First-principles data

At the DFT-r2SCAN level, the La-Ru-Pt-Al compound La2RuPt3Al4 in P-4m2, No. 115 shows a resistivity times mean free path along worst axis of 25.9 ×10⁻¹⁶ Ω m².
According to DFT-r2SCAN, strontium neptunium nitride (SrNp2N4) in Cmcm, No. 63 has a volume of 15.4 Å³/atom.